Simulation summary

We ran PBEsol on zincblende zinc monosulfide (F-43m) ((001) in-plane biaxial strain of +1.6%) (remark: doubtful) and found that its strain perpendicular to the (001) plane is -1.992 %.
When B2AsSb (P-4m2) ((001) in-plane biaxial strain of -0.75%) is calculated with PBEsol, the strain perpendicular to the (001) plane is 0.434 %.
We ran PBEsol on CdTi (P4/nmm) ((001) in-plane biaxial strain of +2%) and found that its strain perpendicular to the (001) plane is -2.197 %.
We ran PBEsol on AlBAs2 (P-4m2) (-1% biaxial strain in the (001) plane) and found that its strain perpendicular to the (001) plane is 0.654 %.
When BaCu2Se2 (I4/mmm) (-1.5% biaxial strain in the (001) plane) is calculated with r²SCAN, the strain perpendicular to the (001) plane is 1.326 %.
When HfSiC2 (P-4m2) ((001) in-plane biaxial strain of -1%) is calculated with r²SCAN, the strain perpendicular to the (001) plane is 0.870 %.
We ran PBEsol on MgCdS2 (P-4m2) (+3% biaxial strain in the (001) plane) and found that its strain perpendicular to the (001) plane is -4.813 %.
We ran PBEsol on tetragonal germanium(IV) oxide ((001) in-plane biaxial strain of +1.5%) and found that its strain perpendicular to the (001) plane is -0.875 %.
We ran PBEsol on Ga2AlBN4 (P-42m) (+2.25% biaxial strain in the (001) plane) and found that its strain perpendicular to the (001) plane is -2.335 %.
When β-Sn (I41/amd) (+2% biaxial strain in the (001) plane) is calculated with PBEsol, the strain perpendicular to the (001) plane is -1.254 %.
When InAlSb2 (P-4m2) (-0.75% biaxial strain in the (001) plane) is calculated with PBEsol, the strain perpendicular to the (001) plane is 0.799 %.
When SnSi5 (I-4m2) ((001) in-plane biaxial strain of +3%) is calculated with r²SCAN, the strain perpendicular to the (001) plane is -2.307 %.
We ran PBEsol on AlGaN2 (P4/mmm) ((001) in-plane biaxial strain of +2.4%) and found that its strain perpendicular to the (001) plane is -1.921 %.
We ran PBEsol on CuAu-ordered InGaP2 (P-4m2) (-1.5% biaxial strain in the (001) plane) and found that its strain perpendicular to the (001) plane is 1.436 %.
When ZnMgTe2 (P-4m2) ((001) in-plane biaxial strain of -1.5%) is calculated with PBEsol, the strain perpendicular to the (001) plane is 1.733 %.
When alpha-anhydrous beryllium sulfate ((001) in-plane biaxial strain of +2.4%) is calculated with PBEsol, the strain perpendicular to the (001) plane is -1.307 %.
When MgNaAs (P4/nmm) ((001) in-plane biaxial strain of +1%) is calculated with PBEsol, the strain perpendicular to the (001) plane is -0.617 %.
When Al2GaScN4 (P-42m) ((001) in-plane biaxial strain of +1.2%) is calculated with PBEsol, the strain perpendicular to the (001) plane is -1.540 %.
When Si2GeSn (P-4m2) ((001) in-plane biaxial strain of -1.5%) is calculated with r²SCAN, the strain perpendicular to the (001) plane is 1.128 %.
We ran r²SCAN on PtS (P42/mmc) (-4.5% biaxial strain in the (001) plane) and found that its strain perpendicular to the (001) plane is 3.814 %.
We ran PBEsol on zinc telluride (F-43m) ((001) in-plane biaxial strain of -1%) (remark: doubtful) and found that its strain perpendicular to the (001) plane is 1.154 %.
We ran PBEsol on α-LiFeO2-type lithium indate ((001) in-plane biaxial strain of -1%) and found that its strain perpendicular to the (001) plane is 1.753 %.
We ran PBEsol on ZnMg3O4 (I4/mmm) ((001) in-plane biaxial strain of +1.2%) and found that its strain perpendicular to the (001) plane is -0.905 %.
When potassium bromoplatinite (P4/mmm) ((001) in-plane biaxial strain of -2%) is calculated with r²SCAN, the strain perpendicular to the (001) plane is 1.306 %.